Task: estimate the GGA-PBEsol result for a (11-20)-oriented hexagonal MoP2Zr surface [P-6m2] (film thickness 8.2 Å).
Answer: work function 3.9 eV

Task: estimate the PBE0@PBE result for a 2D form of monoclinic ordered Bi2S1.5Se1.5 [Pm] (1L).
Answer: calculated lowest direct bandgap 2.404 eV

Q: What does PBEsol+D3 give for a 2D form of rhombohedral HgPbSe2 [R3m] (thickness of 3 layers) (remark: doubtful)?
A: The electron affinity χ is 5.7 eV.

Q: What does MACE-MPA-0 (machine-learned potential) give for a 2D form of S3Sc4SeTe2?
A: The ΔE_mix vs. isostructural 2D Sc4SeTe5 and 2D Sc4SeS5 is 29.34 meV per atom.

Task: estimate the MACE-MPA-0 (machine-learned potential) result for a (100)-oriented monoclinic CoGe surface [C2/m] (film thickness 11.6 Å).
Answer: surface energy γ 1.7 J/m2

Q: What does vdW-DF2 give for Cl at the S position (ClS) (next to 2 Mo and 1 Re) in orthorhombic MoReS2Te2 [Imm2] (1 out of 8) (remark: doubtful)?
A: The electronic density of states near the Fermi level (within about 0.4 eV) is 0.347 states/eV per atom.

Task: estimate the GGA-PBE result for a (110)-oriented cubic BiLiMg surface [F-43m] (film thickness 9.3 Å) (remark: doubtful: the cells may differ in a second way, such as a distortion that only some of them made, so their differences needn't come from the stated change).
Answer: calculated band gap 0.8 eV
As measured, bulk BiLiMg (antifluorite type, F-43m) has a band gap of 0.4 eV.

Q: What does GGA-PBEsol give for a (100)-oriented orthorhombic GaLiSSe surface [Pmn21] (film thickness 9.7 Å)?
A: The VBM depth below vacuum is 5.8 eV.

Q: What does HSE give for a 2D form of orthorhombic ordered W0.5Mo0.5Te2 [Pmma] (thickness of 3 layers)?
A: The electron affinity χ is 3.7 eV.

Task: estimate the r²SCAN result for a (110)-oriented MgO surface (film thickness 7.4 Å).
Answer: electron affinity χ 2.3 eV
As measured, MgO (Fm-3m) has an electron affinity of 1 eV.

Task: estimate the r²SCAN result for a (11-20)-oriented trigonal AlGaNP surface [P3m1] (film thickness 8.7 Å).
Answer: calculated lowest direct bandgap 1.051 eV

Task: estimate the DFT-LDA result for trigonal MoSe3TaTe [P3m1] (remark: doubtful).
Answer: electronic density of states near the Fermi level (within about 0.4 eV) 0.425 states/eV per atom

Q: What does r²SCAN give for a sheet of MoSeTe (remark: doubtful)?
A: The electron affinity χ is 4.9 eV.

Q: What does HSE06@PBE give for a (100)-oriented orthorhombic AlAs2Ga2Sb surface [Imm2] (film thickness 4.2 Å)?
A: The VBM depth below vacuum is 5.4 eV.

Q: What does r²SCAN+D3(BJ) give for Pb at the In position (PbIn) in hexagonal ordered In0.5Ga0.5Se [P-6m2] (25% Pb substitution)?
A: The average of the 4 shortest interatomic distances from the doping site is 2.945 Å and the relative change in volume per atom is -0.654 %.

Task: estimate the rev-vdW-DF2 result for monoclinic BaO6SrTiZr [Pm] (remark: doubtful: it includes the strain energy of another functional's geometry).
Answer: formation energy -3.4 eV atom⁻¹